DFT results

formula, case, method, remark, "200 °C forward rate constant, log10(k/s⁻¹)", "300 °C forward rate constant, log10(k/s⁻¹)", "400 °C forward rate constant, log10(k/s⁻¹)"
reaction Rh(EtCp)(cod)* → Rh(cod)* + (EtCp)* on Rh(111) precovered with 1.3 (EtCp) per nm², "1.57 nm² cell, cod: 1,5-cyclooctadiene", harmonic transition-state theory on rev-vdW-DF2, "this method missed its lab check on clean surfaces' barriers; the path may rise further; only an estimate, as no saddle converged; may be too fast, as any rise to the separated fragments isn't counted", 3.4, 5.0, 6.1